First-principles data

compound & symmetry & system & method & remark & result \\
\hline
Cu₄Pd & P4₂/m & - & r2SCAN meta-GGA & - & density of states within about 0.4 eV of the Fermi level 0.302 states/eV per atom \\
RuIr₃Rh₄Mn₄Si₄ & P-43m & - & HISS & - & density of states within about 0.4 eV of the Fermi level 0.107 states/eV per atom; spin polarisation near the Fermi level 66.38 %; largest spin moment on one atom 4.144 μB \\
Ca8CoNi3 & Pm & - & r2SCAN meta-GGA & - & density of states within about 0.4 eV of the Fermi level 0.767 states/eV per atom; spin polarisation near the Fermi level -6.19 %; largest spin moment on one atom 1.646 μB \\
Pb5Si10C & P3m1 & on the lattice of Sn5Si10C & HSEsol & - & density of states within about 0.4 eV of the Fermi level 0.201 states/eV per atom \\
Zn₄CuIr₃ & Fmmm & - & DFT-LDA & - & density of states within about 0.4 eV of the Fermi level 0.422 states/eV per atom \\
Sc₂Ta₃S₆ & R32 & - & DFT (PBEsol) & - & density of states within about 0.4 eV of the Fermi level 0.606 states/eV per atom \\
Sn₄MoS₈Se₂ & P3m1 & - & OFR2 & - & density of states within about 0.4 eV of the Fermi level 0.184 states/eV per atom \\
NiPtCu12 & P-1 & - & N12 & - & density of states within about 0.4 eV of the Fermi level 0.388 states/eV per atom \\
Ni₆Fe₆CoMn₃ & I4mm & +3% axial strain along [001] at fixed cross-section & HSE06 hybrid DFT & - & density of states within about 0.4 eV of the Fermi level 0.281 states/eV per atom; spin polarisation near the Fermi level -34.29 %; largest spin moment on one atom 3.828 μB \\
PtPdRb₂O₄ & P1 & - & DFT (PBEsol) & doubtful: it relaxed to a cell whose proportions differ from the given one's by over 8% & density of states within about 0.4 eV of the Fermi level 0.649 states/eV per atom; energy relative to the Amm2 order -0.773 meV/atom \\
GaW₃C₂ & P6₃/mmc & (0001) in-plane biaxial strain of -1.6% & HSE06 hybrid DFT & - & density of states within about 0.4 eV of the Fermi level 0.492 states/eV per atom \\
SnTiAgS₄ & Imma & [001] axis strained uniaxially by -2% & r2SCAN meta-GGA & - & density of states within about 0.4 eV of the Fermi level 0.309 states/eV per atom; energy relative to the unstrained cell 1.413 meV/atom; uniaxial stress, positive in tension -1.028 GPa \\